Compound  System  Method  Remark  Isotropic Ga-69 hyperfine coupling of the atom with the most spin (charge state +2) [MHz]
near-interface V_N in a pseudomorphic Al0.25Ga0.75N/GaN(0001) heterostructure  interface 2: N-polar GaN(000-1) against Al0.25Ga0.75N, site 3.6 Å into GaN with 4 Ga neighbours  HSE06  one site in one model; this method missed its lab check  72.6